At the ωB97M-V/SMD//B3LYP-D4 with no outer waters level, [Sr(C6H6O7)(H2O)6] (solvent: water) (dodecahedral, singlet, ligand bound by 2 carboxyl O, protonated at alcohol O and carboxyl O; ligand, in any protonation state: citrate) shows a lowest strontium–carboxyl oxygen Wiberg bond order of 0.05, a WBI_max for Sr–O(carboxyl) of 0.07, a smallest WBI between Sr and a coordinated water molecule of 0.04 and a largest Wiberg index between strontium and any aqua ligand of 0.05.